DFT results

tetragonal AsCl5Cs2 (No. 107) / TPSS / volume: 37.9 Å^3/atom